First-principles data

At the ωB97M-V//r2SCAN+rVV10 with a CCSD(T) cluster correction level, the reaction BH3(g) + H* → BH2* + H2(g) (exchange with a surface group; the two bonds swap partners) at a surface Si atom on H-covered Si(001)-2×1, strained by +1.5% in its plane (2.44 nm² cell) (remark: not checked against measurements; a higher saddle may lie on the way; no saddle was found) shows an activation barrier relative to the adsorbed state of 0.70 eV and an effective energy barrier including the desorption step (largest climb from any state to any later state) of 0.70 eV.

At the rev-vdW-DF2//r2SCAN+rVV10 level, the etch step (*O)3Si(OH) + HF(g) → (*O)3SiF + H2O(g) (HF replacing OH) on amorphous SiO₂ surface with 1.4 free OH/nm² (at the Si that starts bonded to O at 1.62, O at 1.63, O at 1.65 and O at 1.66 Å, whose 1.62 Å bond breaks, 1.45 nm² cell) (remark: r2SCAN+rVV10 missed its lab check on barriers; one patch of a glass that a learned potential made; one site of one small amorphous model; the surface is metastable, as it has a lower form) shows an activation barrier relative to the adsorbed reactants of 0.94 eV, a transition-state energy minus the sum of the isolated reactant energies of 0.51 eV and a ΔE‡_rev (adsorbed products → TS) of 0.96 eV.